Simulation summary

otherwise H-covered Si(110), reaction SnH4(g) → SnH3* + H* (dissociative adsorption) at two top atoms that surface each other across a trough (bare Si and bare Si), 1.25 nm² cell by r²SCAN+rVV10 (remark: not checked against measurements) -> binding energy before reaction (negative if bound) -0.22 eV, E_rxn (product vs. separated reactants) -2.70 eV
α-cristobalite SiO2(101) with a single-silanol surface concentration of 4.9 × 10¹⁴ cm⁻², reaction O-H* + InCl3 → O-InCl2* + HCl (first ligand exchange), A_cell = 1.63 nm² by HSE06-D3(BJ)//r²SCAN+rVV10 (remark: not checked against measurements) -> initial-state adsorption energy ΔE_ads (negative if energetically favourable) -1.36 eV, reaction energy after byproduct desorption, relative to the separated reactants -0.26 eV, net energy change from isolated reactants to isolated products at the most favorable site examined -0.42 eV, reaction energy from isolated reactants to adsorbed products (before desorption) -0.71 eV, desorption energy of the gas-phase product 0.45 eV